Calculated properties

crystal; space group; case; theory; result
Sc5SeS5; P-1; (010) surface, 10.9 Å film; WC; electron work function 3.56 eV
RuTlOCl4; -; neutral Cl vacancy in a sheet, 28-atom cell; r2SCAN+SOC; mean density of states in a window of roughly ±0.4 eV centred on E_F 0.444 states/eV per atom